Simulation summary

SrCa2N2 [P-3m1, no. 164] was studied in GGA-PBEsol, where its elastic Debye temperature equals 369.7 K.
Within r2SCAN-L, Cr3AgSe8 [C2/m, no. 12] (NSP calculation) is found to have a density of states within about 0.4 eV of the Fermi level of 0.772 states/eV per atom.
Within r2SCAN meta-GGA, WTeO6 [Cmmm, no. 65] (under biaxial strain of -1.6% in the (100) plane) (remark: doubtful) is found to have a hole mass (harmonic mean over directions) of 1.642 m_e.
MgCd2HgTe4 [P3m1] (P3m1 order with 30% unlike pairs) was studied in HSE06 hybrid DFT, where its volume equals 35.0 Å³ per atom.
Within PET-OMat-S (machine-learned potential), Rh2CoPb [I4/mmm, no. 139] is found to have an elastic constant C44 of 63.77 GPa, a Poisson's ratio (Hill average) of 0.357, a longitudinal speed of sound in a polycrystal of 4.167 km/s, a transverse speed of sound in a polycrystal of 1.962 km/s and an elastic Debye temperature of 262.9 K.
Co4CuAl5 [P4/mmm, no. 123] was studied in DFT-LDA, where its density of states within about 0.2 eV of the Fermi level equals 0.420 states/eV per atom.
GdMnRuGe2 [I-4m2, no. 119] (under biaxial strain of +2% in the (001) plane) was studied in PET-OMat-S (machine-learned potential), where its volume equals 18.0 Å³ per atom.
FeIr6Cu [P4/mmm, no. 123] (-1.2% strain applied along the [110] axis) was studied in GGA-PBEsol, where its density of states within about 0.2 eV of the Fermi level equals 1.329 states/eV per atom, its spin polarisation near the Fermi level equals 18.82 %, its largest spin moment on one atom equals 2.342 μB, its energy relative to the unstrained cell equals 2.764 meV/atom and its uniaxial stress, positive in tension equals -5.318 GPa.
Fr2NaLiSe2 [P-4m2] was studied in HSE06 hybrid DFT, where its mean electron mass equals 0.22 electron masses.
Within rMS-RPBEl, Sr2TeSe2 [I4/mmm, no. 139] (2 GPa) is found to have a volume of 30.6 Å³ per atom.
Within r2SCAN meta-GGA, NbSi2C3 [P3m1, no. 156] is found to have a calculated band gap of 0.00 eV.
Within r2SCAN meta-GGA, Ga3Al3N5P [Pmm2] is found to have a lattice constant a of 3.270 Å, a lattice constant b of 3.275 Å, a lattice constant c of 13.64 Å, a density of 4.446 g/cm³, a mean distance to the nearest neighbour of 1.962 Å and a shortest distance from Ga to its first shell of neighbours of 1.964 Å.
Within GGA-PBEsol, BaHgSn [P6_3/mmc, no. 194] (remark: doubtful) is found to have a density of states within about 0.2 eV of the Fermi level of 0.149 states/eV per atom.
Cd3Zn5Te8 [R3m] was studied in bond-order (force field), where its volume equals 29.7 Å³ per atom.
Within GGA-PBEsol, Nd2FeCoO6 [P4/mmm, no. 123] (10 GPa) is found to have a largest spin moment on one atom of 2.907 μB.
Sc2Fe2CSn2 [C2/m, no. 12] (ferromagnetic) was studied in r2SCAN meta-GGA, where its density of states within about 0.4 eV of the Fermi level equals 0.421 states/eV per atom, its spin polarisation near the Fermi level equals -8.66 % and its largest spin moment on one atom equals 2.712 μB.
ordered TiMnNiGa0.5Al0.5 [P-4m2, no. 115] was studied in r2SCAN meta-GGA, where its elastic constant C44 equals 121.8 GPa, its Poisson's ratio (Hill average) equals 0.250, its longitudinal speed of sound in a polycrystal equals 6.959 km/s, its transverse speed of sound in a polycrystal equals 4.017 km/s and its elastic Debye temperature equals 573.6 K.
C5H7F2N5 [Pnma, no. 62] was studied in SevenNet-0+D3(BJ) (machine-learned potential) (remark: without LO-TO splitting), where its top optical phonon equals 3230 cm⁻¹.
Lu2S2Te [P-3m1, no. 164] was studied in r2SCAN meta-GGA, where its shear modulus (Hill average) equals 26.19 GPa, its Young's modulus (Hill average) equals 69.87 GPa, its elastic constant C11 equals 100.1 GPa, its elastic constant C12 equals 60.09 GPa and its elastic constant C13 equals 51.41 GPa.
Within HSEsol, PbTi3O7 [P21/m] (-3% uniaxial strain along [100], other dimensions held) is found to have a calculated band gap of 3.19 eV.
Within SevenNet-0 (machine-learned potential), Fe4PtCo3 [C2/m, no. 12] is found to have a bulk modulus of 204 GPa.
Ru4LiGaGe2 [P4/mmm] was studied in PET-OMat-S (machine-learned potential), where its volume equals 13.5 Å³ per atom.
Within GGA-PBEsol, ordered Cs0.5Na0.5Br [P4/nmm, no. 129] (remark: without LO-TO splitting) is found to have a top optical phonon of 203 cm⁻¹.
Within PBEsol+DMFT, TiSTe [I2_12_12_1, no. 24] is found to have a largest lasting moment of a d shell in the paramagnet of 0.077 μB and a largest instantaneous moment of a d shell of 1.510 μB.